Simulation summary

| formula | space group | system | method | remark | apparent carrier conc. n_Hall at 295 K (from magnitude of avg. RH) [×10²² cm⁻³] | Hall mobility at 295 K normalized to a 1 nm mean free path [cm²/Vs] |
|---|---|---|---|---|---|---|
| Ba | Fm-3m | r2SCAN structure | HSE06 + Boltzmann transport with a constant mean free path | the same calculation in r2SCAN missed its lab check; this method found a gap on its coarse mesh, which may be false; the lattice has imaginary phonons at 295 K in one or more functionals | 0.152 | 4.52 |
| Nb5Si3 (pentaniobium trisilicide) | I4/mcm, #140 | crystal structure from r2SCAN | r²SCAN + Boltzmann transport with a constant mean free path | this method missed its lab check | 1.21 | 2.90 |